Calculated properties

formula  symmetry  system  method  ionization potential (IP) [eV]
Cd2HgSSe2  P3m1  (11-20) surface, 4.3 Å film  r²SCAN+SOC  5.9
H1 Lu1 O1 Se1(010) surface  P21/m  slab thickness = 7.8 Å  DFT-HSE06  5.6